With PBEsol ΔSCF on r2SCAN+rVV10 geometries, we obtain for a surface N atom (bonded to 3 Ga, and to Si of the adsorbate; 0.1 Å above the adsorbate-free surface's top heavy atom) beside reacted SiH2I2 (split into H2ISi (on Ga and N) and I (on Ga)) on clean GaN(10-10) (at a coverage of 1.01/nm²) (remark: its lab check passed, but had no case like this; other products may be lower) a N 1s binding energy (referenced to the vacuum level of the adsorbate-free surface, calibrated to one measured line) of 402.82 eV and a N 1s relative binding energy (substrate line set to zero) of 0.74 eV.